compound & system & theory & remark & transition-state Bader charge of the reacting Zr atom [e] & transition-state Bader charge of the reacting Cl atom [e] \\
\hline
amorphous HfO2 with 6.7 OH per nm² & reaction O-H* + ZrCl4 → O-ZrCl3* + HCl at a full inhibitor layer of (dimethylamino)trimethylsilane (bound by SiMe3(NMe2) + H* → SiC3H9* + C2H7N; 2.5 per nm²), less one molecule per cell,, 1.19 nm² cell & r2SCAN+rVV10 & one patch of a glass that a learned potential made & 2.53 & -0.71 \\